First-principles data

Calculations on ScInS3 [Cmc2_1] with derived from AMSET without the carriers' screening of phonons (r2SCAN's bands fitted to HSE06's, with spin-orbit coupling), and from the phonons' Boltzmann equation (r2SCAN+rVV10) yield a ZT_max (n-type, T = 900 K, κ_ph scaled from 300 K) of 0.51.